Simulation summary

Q: What does DFT (r2SCAN) give for In4ZnLa (P2_1/m)?
A: The L* is 85, the CIELAB red-green coordinate a* is 0.00, the CIELAB b* is -1 and the C* (CIELAB color) is 1.

Task: estimate the DFT (r2SCAN) result for Ir2GeSi (Pmn2_1).
Answer: L* 69, CIELAB red-green coordinate a* -2, CIELAB b* -4 and C* (CIELAB color) 4

Task: estimate the DFT (r2SCAN) result for Al7Cu5Ca (Imm2).
Answer: L* 83, CIELAB red-green coordinate a* 0.00, CIELAB b* -3 and C* (CIELAB color) 3

Q: What does DFT (r2SCAN) give for TiZrSe (P4/nmm)?
A: The L* is 75, the CIELAB red-green coordinate a* is -2, the CIELAB b* is 5 and the C* (CIELAB color) is 5.

Q: What does r²SCAN+rVV10 give for La4PTe2Se (P2/m)?
A: The L* is 49, the CIELAB red-green coordinate a* is -8, the CIELAB b* is -11 and the C* (CIELAB color) is 13.

Q: What does DFT (r2SCAN) give for Hf2Mn3Ni (R-3m)?
A: The L* is 81, the CIELAB red-green coordinate a* is -1, the CIELAB b* is 5 and the C* (CIELAB color) is 5.

Task: estimate the DFT (r2SCAN) result for W3TiN4 (Pm-3m).
Answer: L* 97, CIELAB red-green coordinate a* -1, CIELAB b* 4 and C* (CIELAB color) 4

Task: estimate the DFT (r2SCAN) result for Sn5Ag3Ba2 (P-4m2).
Answer: L* 82, CIELAB red-green coordinate a* 1, CIELAB b* 1 and C* (CIELAB color) 1

Q: What does DFT (r2SCAN) give for ZnAuCa (Pnma)?
A: The L* is 80, the CIELAB red-green coordinate a* is -2, the CIELAB b* is -6 and the C* (CIELAB color) is 7.

Q: What does DFT (r2SCAN) give for Au3Ba2Ge (Pmm2)?
A: The L* is 73, the CIELAB red-green coordinate a* is 10, the CIELAB b* is 1 and the C* (CIELAB color) is 10.

Q: What does DFT (r2SCAN) give for InZn2Au2Ca (P-3m1)?
A: The L* is 87, the CIELAB red-green coordinate a* is -3, the CIELAB b* is 2 and the C* (CIELAB color) is 3.

Q: What does DFT (r2SCAN) give for Zn3PtMg4 (P4/mmm)?
A: The L* is 93, the CIELAB red-green coordinate a* is 1, the CIELAB b* is 2 and the C* (CIELAB color) is 2.